Task: estimate the harmonic transition-state theory on RPBE//rev-vdW-DF2 result for the cleavage reaction N2H4(a) → 2 NH2(a) on the CH2CHCHCH2-covered Mo(110) facet (1.8 CH2CHCHCH2 per square nanometre) (A = 1.12 nm²) (remark: the layer has a lower arrangement that the search missed).
Answer: log10 of the forward rate constant in s⁻¹ (200 °C) 11.4, log10 of the forward rate constant in s⁻¹ (300 °C) 11.7, log10 of the forward rate constant in s⁻¹ (400 °C) 11.9 and log10 of the backward rate constant in s⁻¹ (300 °C, per site at unit coverages) -14.2

Task: estimate the harmonic transition-state theory on r2SCAN+rVV10//rev-vdW-DF2 result for IrF6* dissociation to IrF5* + F* on CH3/Ir(211) with 6.4 CH3 species/nm² (A = 1.09 nm²) (remark: the same calculation in rev-vdW-DF2 missed its lab check on clean surfaces' barriers; may be too fast, as any rise to the separated fragments isn't counted).
Answer: log10 of the forward rate constant in s⁻¹ (200 °C) 9.9, log10 of the forward rate constant in s⁻¹ (300 °C) 10.4, log10 of the forward rate constant in s⁻¹ (400 °C) 10.7 and log10 of the reaction probability per collision from the gas (300 °C, if the layer doesn't block it) 0.0

Q: What does harmonic transition-state theory on optB88-vdW//rev-vdW-DF2 give for the reaction Si3H8* → SiH3SiH2SiH2* + H* on Si-terminated CoSi2(111) precovered with 2.7 Me-amd per nm² (1.49 nm² cell, Me-amd: N,N'-dimethylacetamidinate) (remark: the same calculation in rev-vdW-DF2 missed its lab check on clean surfaces' barriers; the layer has a lower arrangement that the search missed)?
A: The log10 of the forward rate constant in s⁻¹ (200 °C) is 3.0, the log10 of the forward rate constant in s⁻¹ (300 °C) is 4.5, the log10 of the forward rate constant in s⁻¹ (400 °C) is 5.5 and the log10 of the reaction probability per collision from the gas (300 °C, if the layer doesn't block it) is -6.6.

Q: What does harmonic transition-state theory on rev-vdW-DF2 give for the decomposition of SiFI2* into SiFI* and I* over Si/Ti-terminated TiSi2(131) in the C54 phase (lattice constants ordered a < b < c) (remark: this method missed its lab check on barriers)?
A: The log10 of the forward rate constant in s⁻¹ (200 °C) is 12.1, the log10 of the forward rate constant in s⁻¹ (300 °C) is 12.2, the log10 of the forward rate constant in s⁻¹ (400 °C) is 12.2 and the log10 of the backward rate constant in s⁻¹ (300 °C, per site at unit coverages) is 6.4.

Task: estimate the harmonic transition-state theory on rev-vdW-DF2 result for the reaction iPr-amd* → CH3CH(CH3)NC(CH3)NC(CH3)CH3* + H* on Al-terminated NiAl(100) (iPr-amd: N,N'-diisopropylacetamidinate) (remark: this method missed its lab check on barriers).
Answer: log10 of the forward rate constant in s⁻¹ (200 °C) 6.8, log10 of the forward rate constant in s⁻¹ (300 °C) 7.6, log10 of the forward rate constant in s⁻¹ (400 °C) 8.2 and log10 of the backward rate constant in s⁻¹ (300 °C, per site at unit coverages) 5.3

Q: What does harmonic transition-state theory on rev-vdW-DF2 give for H loss from Si2H6* to give SiH3SiH2* and H* on the Si-terminated (10-12) facet of TaSi2 already carrying 9.2 Cl adatoms per nm² (A = 1.53 nm²) (remark: this method missed its lab check on clean surfaces' barriers; the surface itself rearranges; the layer rearranges into a lower form than its reference; it may split as it lands; the layer has a lower arrangement that the search missed; counts from the reactant's rearranged layer; the top may be too high, as its layer is in a higher form than the reactant's; may include a further rebuilding of the surface; the layer is metastable; no saddle was found on the path)?
A: The log10 of the forward rate constant in s⁻¹ (200 °C) is -5.9, the log10 of the forward rate constant in s⁻¹ (300 °C) is -3.1 and the log10 of the forward rate constant in s⁻¹ (400 °C) is -1.1.

Task: estimate the harmonic transition-state theory on r2SCAN+rVV10//rev-vdW-DF2 result for the reaction HCl* + O* → OH* + Cl* on Si/Ti-terminated Ti5Si3(0001) (remark: the same calculation in rev-vdW-DF2 missed its lab check on barriers; run without spin, with rev-vdW-DF2's change with spin added; the program warned about an electronic state; an adsorbed atom has sunk below the surface).
Answer: log10 of the forward rate constant in s⁻¹ (200 °C, per site at unit coverages) 9.5, log10 of the forward rate constant in s⁻¹ (300 °C, per site at unit coverages) 9.9 and log10 of the forward rate constant in s⁻¹ (400 °C, per site at unit coverages) 10.3

Task: estimate the harmonic transition-state theory on RPBE//rev-vdW-DF2 result for the reaction Ru(PhEt)* + O* → Ru(cyclo[C(CH2CH2)CHCHCHCHCH])* + OH* on Ru(10-15) (PhEt: ethylbenzene) (remark: an adsorbate's ring lies on the surface, and has nearly left its metal).
Answer: log10 of the forward rate constant in s⁻¹ (200 °C, per site at unit coverages) -7.7, log10 of the forward rate constant in s⁻¹ (300 °C, per site at unit coverages) -4.2 and log10 of the forward rate constant in s⁻¹ (400 °C, per site at unit coverages) -1.7

Task: estimate the harmonic transition-state theory on RPBE//rev-vdW-DF2 result for the decomposition of CH3CH2I* to CH2CH2I* + H* over Rh(111) in the presence of coadsorbed cyclopentadienyl (Cp) at 1.9 nm⁻² (A = 1.57 nm²) (remark: only an estimate, as no saddle converged; further bonds break past the saddle; the reactant is unbound in this method, so this means little).
Answer: log10 of the forward rate constant in s⁻¹ (200 °C) 2.3, log10 of the forward rate constant in s⁻¹ (300 °C) 4.1 and log10 of the forward rate constant in s⁻¹ (400 °C) 5.3

Task: estimate the harmonic transition-state theory on RPBE//rev-vdW-DF2 result for the reaction AlH3(N(CH3)3)* → AlH3* + N(CH3)3* on Al-terminated Al3Ta(110) precovered with 7.2 Br per nm² (1.4 nm² cell) (remark: the surface itself rearranges; the layer has a lower arrangement that the search missed; may include a further rebuilding of the surface; the saddle is mainly another motion than the bond's breaking; may be too fast, as any rise to the separated fragments isn't counted; the reactant is unbound in this method, so this means little).
Answer: log10 of the forward rate constant in s⁻¹ (200 °C) 7.0, log10 of the forward rate constant in s⁻¹ (300 °C) 8.1 and log10 of the forward rate constant in s⁻¹ (400 °C) 8.8

Task: estimate the harmonic transition-state theory on rev-vdW-DF2 result for the reaction SiCl* + H* → HCl* + Si* on Co(0001) (remark: this method missed its lab check on barriers; the path's real top is probably higher; only an estimate, as no saddle converged).
Answer: log10 of the forward rate constant in s⁻¹ (200 °C, per site at unit coverages) -6.6, log10 of the forward rate constant in s⁻¹ (300 °C, per site at unit coverages) -3.0, log10 of the forward rate constant in s⁻¹ (400 °C, per site at unit coverages) -0.4 and log10 of the backward rate constant in s⁻¹ (300 °C, per site at unit coverages) 10.6

Q: What does harmonic transition-state theory on rev-vdW-DF2 give for dissociation of adsorbed Al(CH2CHCH2)I into Al(CH2CHCH2)* and I* on Al-terminated Ni2Al3(10-11) (remark: this method missed its lab check on barriers)?
A: The log10 of the forward rate constant in s⁻¹ (200 °C) is 10.6, the log10 of the forward rate constant in s⁻¹ (300 °C) is 10.9, the log10 of the forward rate constant in s⁻¹ (400 °C) is 11.1 and the log10 of the backward rate constant in s⁻¹ (300 °C, per site at unit coverages) is 10.2.

Task: estimate the harmonic transition-state theory on rev-vdW-DF2 result for the reaction AlCpI2* → AlCpI* + I* on Al-terminated D023-ZrAl3(110) (remark: this method missed its lab check on barriers).
Answer: log10 of the forward rate constant in s⁻¹ (200 °C) 11.7, log10 of the forward rate constant in s⁻¹ (300 °C) 11.8, log10 of the forward rate constant in s⁻¹ (400 °C) 11.9, log10 of the backward rate constant in s⁻¹ (300 °C, per site at unit coverages) 8.9 and log10 of the reaction probability per collision from the gas (300 °C) 0.0

Task: estimate the harmonic transition-state theory on rev-vdW-DF2 result for conversion of the ring species cyclo[C(CC)CCHCHCH]* to cyclo[C(CC)CCCHCH]* with release of H* onto Al/Ru-terminated RuAl(110) (remark: this method missed its lab check on barriers).
Answer: log10 of the forward rate constant in s⁻¹ (200 °C) 4.7, log10 of the forward rate constant in s⁻¹ (300 °C) 6.2, log10 of the forward rate constant in s⁻¹ (400 °C) 7.3 and log10 of the backward rate constant in s⁻¹ (300 °C, per site at unit coverages) 5.7

Task: estimate the harmonic transition-state theory on rev-vdW-DF2 result for the dissociation of cyclo[CH(SiI2)CHCHCHCH]* into cyclo[CH(SiI)CHCHCHCH]* and I* on Sc/Si-terminated ScSi(010) (c < a < b setting) (remark: this method missed its lab check on barriers; only an estimate, as no saddle converged).
Answer: log10 of the forward rate constant in s⁻¹ (200 °C) 11.4, log10 of the forward rate constant in s⁻¹ (300 °C) 11.7, log10 of the forward rate constant in s⁻¹ (400 °C) 12.0 and log10 of the backward rate constant in s⁻¹ (300 °C, per site at unit coverages) 5.5

Q: What does harmonic transition-state theory on rev-vdW-DF2 give for the reaction Hf(cyclo[C(CH2)CHCHCHCH])* → Hf* + cyclo[C(CH2)CHCHCHCH]* on Hf/N-terminated HfN(100) (remark: this method missed its lab check on barriers; DFT didn't follow the whole path)?
A: The log10 of the forward rate constant in s⁻¹ (200 °C) is -5.2, the log10 of the forward rate constant in s⁻¹ (300 °C) is -2.0, the log10 of the forward rate constant in s⁻¹ (400 °C) is 0.2 and the log10 of the backward rate constant in s⁻¹ (300 °C, per site at unit coverages) is 7.6.

Task: estimate the harmonic transition-state theory on optB88-vdW//rev-vdW-DF2 result for the reaction Zn(iPr-amd)(C2H5)* → Zn(iPr-amd)* + C2H5* on Cu(111) (iPr-amd: N,N'-diisopropylacetamidinate) (remark: the same calculation in rev-vdW-DF2 missed its lab check on barriers).
Answer: log10 of the forward rate constant in s⁻¹ (200 °C) 5.4, log10 of the forward rate constant in s⁻¹ (300 °C) 6.7, log10 of the forward rate constant in s⁻¹ (400 °C) 7.5, log10 of the backward rate constant in s⁻¹ (300 °C, per site at unit coverages) 4.7 and log10 of the reaction probability per collision from the gas (300 °C) 0.0

Q: What does harmonic transition-state theory on rev-vdW-DF2 give for Ti(CH3)Cl3* dissociation to TiCl3* and CH3* on the Al-terminated Al3Ti(110) surface at a precoverage of 10.7 C nm⁻² (A = 1.4 nm²) (remark: this method missed its lab check on clean surfaces' barriers; the surface itself rearranges; the layer rearranges into a lower form than its reference; an adsorbed state may be short-lived; it may split as it lands; the layer has a lower arrangement that the search missed; counts from the reactant's rearranged layer; the top may be too high, as its layer is in a higher form than the reactant's; may include a further rebuilding of the surface)?
A: The log10 of the forward rate constant in s⁻¹ (200 °C) is 7.3, the log10 of the forward rate constant in s⁻¹ (300 °C) is 8.4 and the log10 of the forward rate constant in s⁻¹ (400 °C) is 9.2.

Q: What does harmonic transition-state theory on RPBE//rev-vdW-DF2 give for hydrogen loss from adsorbed CH3CH2CH2CH2 (CH3CH2CH2CH2* → CH3CH2CH2CH* + H*) on the Mo/Si-terminated (110) slab of tetragonal MoSi2?
A: The log10 of the forward rate constant in s⁻¹ (200 °C) is 5.2, the log10 of the forward rate constant in s⁻¹ (300 °C) is 6.6, the log10 of the forward rate constant in s⁻¹ (400 °C) is 7.5 and the log10 of the backward rate constant in s⁻¹ (300 °C, per site at unit coverages) is 6.5.

Q: What does harmonic transition-state theory on r2SCAN+rVV10//rev-vdW-DF2 give for the reaction NiCp2* + H* → Ni(Cp)* + CpH* on Ni/Si-terminated NiSi(111) precovered with 2.6 H per nm² (1.54 nm² cell) (remark: the same calculation in rev-vdW-DF2 missed its lab check on clean surfaces' barriers; the layer rearranges into a higher form than its reference, and a lower one may exist; the path may rise further; the barrier may be too low, as DFT didn't follow the whole path; only an estimate, as no saddle converged; may be too fast, as any rise to the separated fragments isn't counted)?
A: The log10 of the forward rate constant in s⁻¹ (200 °C, per site at unit coverages) is 2.3, the log10 of the forward rate constant in s⁻¹ (300 °C, per site at unit coverages) is 4.2 and the log10 of the forward rate constant in s⁻¹ (400 °C, per site at unit coverages) is 5.5.

Q: What does harmonic transition-state theory on optB88-vdW//rev-vdW-DF2 give for the reaction Cu(CH3CH(CH2)CH3)* → Cu* + CH3CH(CH2)CH3* on Al/Cu-terminated θ-CuAl2(101) (remark: the same calculation in rev-vdW-DF2 missed its lab check on barriers; a bond is so stretched that an adsorbate may be little more than its pieces; the surface itself rearranges; only an estimate, as no saddle converged)?
A: The log10 of the forward rate constant in s⁻¹ (200 °C) is 13.0, the log10 of the forward rate constant in s⁻¹ (300 °C) is 12.9 and the log10 of the forward rate constant in s⁻¹ (400 °C) is 12.8.